{"formula": "Bi1 Sb4 Te2", "sg": "No. 166", "case": "face: (0 0 1)", "xc": "r2SCAN+D4", "mean surface energy of the equilibrium morphology [J m⁻²]": 0.34, "surface area fraction of the dominant form on the equilibrium crystal shape [%]": 36, "degree of flatness of the equilibrium particle shape": 1.33, "equilibrium crystal shape (ECS) elongation": 1, "Wulff shape sphericity Ψ": 0.93, "formation energy at a particle size of 5 nm [eV/atom]": 0.011}
{"formula": "Ba3 Ga2 N6 Sr3", "sg": "No. 174", "xc": "DFT-r2SCAN", "remark": "with most of the surface rearranged", "mean surface energy of the equilibrium morphology [J m⁻²]": 0.63, "degree of flatness of the equilibrium particle shape": 1.47, "equilibrium crystal shape (ECS) elongation": 1, "formation energy at a particle size of 5 nm [eV/atom]": -0.610}
{"formula": "β-silicon triboride", "xc": "DFT-r2SCAN", "mean surface energy of the equilibrium morphology [J m⁻²]": 2.19, "surface area fraction of the dominant form on the equilibrium crystal shape [%]": 25, "degree of flatness of the equilibrium particle shape": 1.02, "equilibrium crystal shape (ECS) elongation": 1.1, "Wulff shape sphericity Ψ": 0.95, "formation energy at a particle size of 5 nm [eV/atom]": 0.133}
{"formula": "Rb2 Si1 Te3", "sg": "No. 12", "xc": "r2SCAN+rVV10", "mean surface energy of the equilibrium morphology [J m⁻²]": 0.20, "surface area fraction of the dominant form on the equilibrium crystal shape [%]": 43, "degree of flatness of the equilibrium particle shape": 1.26, "equilibrium crystal shape (ECS) elongation": 1.17, "Wulff shape sphericity Ψ": 0.90, "formation energy at a particle size of 5 nm [eV/atom]": -0.722}
{"formula": "Ca1 Co3 Mg1 Na1 Si3 Zr1", "sg": "No. 129", "xc": "DFT-r2SCAN", "mean surface energy of the equilibrium morphology [J m⁻²]": 0.52, "surface area fraction of the dominant form on the equilibrium crystal shape [%]": 77, "degree of flatness of the equilibrium particle shape": 6.61, "equilibrium crystal shape (ECS) elongation": 1, "Wulff shape sphericity Ψ": 0.55, "formation energy at a particle size of 5 nm [eV/atom]": -0.369}
{"formula": "fergusonite gadolinium niobate", "xc": "DFT-r2SCAN", "mean surface energy of the equilibrium morphology [J m⁻²]": 1.07, "surface area fraction of the dominant form on the equilibrium crystal shape [%]": 28, "degree of flatness of the equilibrium particle shape": 1.44, "equilibrium crystal shape (ECS) elongation": 1.05, "Wulff shape sphericity Ψ": 0.91, "formation energy at a particle size of 5 nm [eV/atom]": -3.301}
{"formula": "B18 Na3 Ti8", "sg": "No. 187", "xc": "r2SCAN+rVV10", "remark": "with most of the surface rearranged", "mean surface energy of the equilibrium morphology [J m⁻²]": 0.87, "surface area fraction of the dominant form on the equilibrium crystal shape [%]": 81, "degree of flatness of the equilibrium particle shape": 9.19, "equilibrium crystal shape (ECS) elongation": 1, "Wulff shape sphericity Ψ": 0.47}
{"formula": "Ge1 Hf1 Se1", "sg": "No. 129", "xc": "r2SCAN+rVV10", "mean surface energy of the equilibrium morphology [J m⁻²]": 0.89, "surface area fraction of the dominant form on the equilibrium crystal shape [%]": 52, "degree of flatness of the equilibrium particle shape": 2.48, "equilibrium crystal shape (ECS) elongation": 1, "Wulff shape sphericity Ψ": 0.80, "formation energy at a particle size of 5 nm [eV/atom]": -0.931}
{"formula": "KCrO2", "sg": "R-3m", "xc": "r2SCAN+U", "mean surface energy of the equilibrium morphology [J m⁻²]": 0.71, "surface area fraction of the dominant form on the equilibrium crystal shape [%]": 88, "degree of flatness of the equilibrium particle shape": 1, "equilibrium crystal shape (ECS) elongation": 1.04, "Wulff shape sphericity Ψ": 0.84, "formation energy at a particle size of 5 nm [eV/atom]": -2.060}
{"formula": "Nb7 S1 Se1", "sg": "No. 12", "xc": "DFT-r2SCAN", "mean surface energy of the equilibrium morphology [J m⁻²]": 1.25, "surface area fraction of the dominant form on the equilibrium crystal shape [%]": 49, "degree of flatness of the equilibrium particle shape": 2.01, "equilibrium crystal shape (ECS) elongation": 1.24, "Wulff shape sphericity Ψ": 0.82, "formation energy at a particle size of 5 nm [eV/atom]": -0.252}
{"formula": "CsIn2Te4", "sg": "C2/m", "xc": "r2SCAN+rVV10", "mean surface energy of the equilibrium morphology [J m⁻²]": 0.24, "surface area fraction of the dominant form on the equilibrium crystal shape [%]": 33, "degree of flatness of the equilibrium particle shape": 1.21, "equilibrium crystal shape (ECS) elongation": 1.59, "Wulff shape sphericity Ψ": 0.87, "formation energy at a particle size of 5 nm [eV/atom]": -0.547}
{"formula": "Cs1 Cu1 Te1", "sg": "No. 198", "xc": "r2SCAN+rVV10", "mean surface energy of the equilibrium morphology [J m⁻²]": 0.29, "degree of flatness of the equilibrium particle shape": 1, "equilibrium crystal shape (ECS) elongation": 1, "Wulff shape sphericity Ψ": 0.94, "formation energy at a particle size of 5 nm [eV/atom]": -0.584}